DFT results

* an O vacancy with added S near the interface of amorphous HfO2 on amorphous In2O3, 6.5 Å into the amorphous In2O3 from interface 1: HISS (remark: one site in one model; the same calculation in HSE06 missed its lab check) thermodynamic charge-state transition energy (+2/0) measured from the valence band top of amorphous In₂O₃ 1.96 eV